Calculated properties

Crystal  Space group  System  Theory  Result
TaRhCo  P6₃/mmc  under biaxial strain of +3% in the (0001) plane, other dimensions fixed  WC  N(E) within ~0.2 eV of EF 1.021 states/eV per atom
PdNi₂Ge₄  R3̄m  under biaxial strain of +4.5% in the (0001) plane  GAM  N(E) within ~0.2 eV of EF 0.412 states/eV per atom; strain energy Es 35.08 meV per atom; average in-plane stress (tensile positive) 7.079 GPa
AuF₂  Cmce  ε_[001] = -1%, uniaxial  LDA (VWN)  N(E) within ~0.2 eV of EF 0.487 states/eV per atom
Ru₂Cu  I4/mmm  keeping the Ru₂Pt lattice  PBEsol  N(E) within ~0.2 eV of EF 0.919 states/eV per atom; average electron speed at the Fermi level 4.759 10⁵ m/s; free-carrier plasma energy averaged over all directions 6.749 eV; intraband plasma frequency ωp (E ∥ ab) 7.342 eV; Drude plasma energy ħω_p along the c axis 5.370 eV; directionally averaged resistivity–mean free path product 5.896 10⁻¹⁶ Ω m²
HgS  Fm-3m  on the lattice of PbS  HISS  N(E) within ~0.2 eV of EF 0.407 states/eV per atom; average electron speed at the Fermi level 3.612 10⁵ m/s
LaAu2Zn2  I4/mmm  +1% uniaxial strain along [001]  r²SCAN-L  N(E) within ~0.2 eV of EF 0.587 states/eV per atom
CaZn₂In  P4/mmm  -  MS2  N(E) within ~0.2 eV of EF 0.486 states/eV per atom
SnCdSeTe  P4mm  -  r2SCAN  N(E) within ~0.2 eV of EF 0.160 states/eV per atom; average electron speed at the Fermi level 6.648 10⁵ m/s
V₃S₃SeTe₂  Cm  keeping the Mo₃S₃SeTe₂ lattice  rVV10  N(E) within ~0.2 eV of EF 0.444 states/eV per atom; spin polarization around the Fermi energy -44.04 %; maximum spin magnetic moment on a single atom 0.777 μB
BaZnGa₂Al  I4̄m2  -  PBEsol  N(E) within ~0.2 eV of EF 0.325 states/eV per atom; shear modulus (VRH average) 41.23 GPa; modulus of elasticity (Hill average) 99.86 GPa; C11 106.8 GPa; C12 22.74 GPa; C13 41.60 GPa
Ta4Mo  R-3m  -  LDA  N(E) within ~0.2 eV of EF 1.069 states/eV per atom
TiCu3  Pmmn  -3% uniaxial strain along [010], other dimensions held  AM05  N(E) within ~0.2 eV of EF 0.666 states/eV per atom
ZrNi₂Zn₃  P6/mmm  -  LDA  N(E) within ~0.2 eV of EF 0.676 states/eV per atom
Au₃Ag₂  C2/m  -  LDA  N(E) within ~0.2 eV of EF 0.270 states/eV per atom
Zr₃Pt₂PdZn₃  P6̄2m  -  HISS  N(E) within ~0.2 eV of EF 0.492 states/eV per atom
WZrS₂Se₂  P3m1  -  r²SCAN+D3(BJ)  N(E) within ~0.2 eV of EF 0.279 states/eV per atom